Calculated properties

formula & case & method & remark & result \\
\hline
reaction CH₃CH₂OH* → CH₂CH₂OH* + H* on Ir(111) precovered with 1.9 hfac per nm² & 1.61 nm² cell, hfac: hexafluoroacetylacetonate & harmonic transition-state theory on rev-vdW-DF2 & this method missed its lab check on clean surfaces' barriers; any barrier to entering the layer is left out & log10 of the reaction probability per collision from the gas (300 °C, if the layer doesn't block it) -0.9 \\
MoOF₄* → MoOF₃* + F* on Mo(110) precovered with 14.3 Al/nm² & 1.12 nm² cell & harmonic transition-state theory on RPBE//rev-vdW-DF2 & may be too fast, as any rise to the separated fragments isn't counted & log10 of the reaction probability per collision from the gas (300 °C) 0.0 \\
decomposition of Al(CH₃)₂Cl* to Al(CH₃)Cl* + CH₃* on the (110) face of IrAl terminated by both aluminum and iridium and carrying 3.9 Al adatoms per square nanometer & 1.02 nm² cell & harmonic transition-state theory on optB88-vdW//rev-vdW-DF2 & the same calculation in rev-vdW-DF2 missed its lab check on clean surfaces' barriers; the saddle is mainly another motion than the bond's breaking; may be too fast, as any rise to the separated fragments isn't counted; further bonds break past the saddle & log10 of the reaction probability per collision from the gas (300 °C) 0.0 \\
reaction Ru(C6H6)(tmm)* → Ru(cyclo[CCHCHCHCHCH])(tmm)* + H* on Ru(0001) precovered with 10.1 O per nm² & 1.59 nm² cell, tmm: trimethylenemethane & harmonic transition-state theory on RPBE//rev-vdW-DF2 & any barrier to entering the layer is left out; may be too fast, as any rise to the separated fragments isn't counted & log10 of the reaction probability per collision from the gas (300 °C, if the layer doesn't block it) -18.3 \\
dissociation of adsorbed RhF₆ into adsorbed RhF₅ and F on CH₃-precovered Rh(111) (6.0 CH₃ per nm²) & 1.01 nm² cell & harmonic transition-state theory on rev-vdW-DF2 & this method missed its lab check on clean surfaces' barriers; the search may have missed a lower arrangement of the layer; any barrier to entering the layer is left out; may be too fast, as any rise to the separated fragments isn't counted & log10 of the reaction probability per collision from the gas (300 °C, if the layer doesn't block it) 0.0 \\